compound & symmetry & system & method & remark & net magnetic moment μ [μB/atom] \\
\hline
MnFeZrGe2 (manganese iron zirconium germanide) & I-4m2 & 3 GPa & DFT-PBEsol & - & 0.72 \\
Mn4SnSb3 (manganese tin antimonide) & P-6m2 & uud spin arrangement & mBEEF & - & 0.54 \\
intermetallic Pt4Mn3Fe & I4/mmm & constrained to the Ni4Mn3Fe lattice & DFT-PBEsol & - & 1.18 \\
SmNi3B2 & P6/mmm & - & PBEsol+SOC & - & 0.97 \\
Fe5CoPd2Ni2 & P4/mmm & -1% biaxial strain in the (001) plane & DFT-PBEsol & - & 1.69 \\
Ta5WFe4 & P4/mmm & at 3 GPa & hybrid DFT (HSE06) & - & 0.49 \\
C16H28CuN2O2 & C2/c & biaxially strained by -0.75% in the (100) plane & rVV10 & - & 0.02 \\
Cu3Co & Immm & - & DFT-PBEsol & - & 0.33 \\
intermetallic DyPtPb & F-43m & - & PBEsol+SOC & not the ground state & 1.62 \\
TiMn2Se6 (titanium manganese selenide) & P-3m1 & 3 GPa & rMS-RPBEl & - & 0.67 \\
Tm2O2Se & P-3m1 & - & LDA (VWN) & - & 0.76 \\
Hf2TiCr3C2 (hafnium titanium chromium carbide) & P3m1 & - & DFT-PBEsol & - & 0.18 \\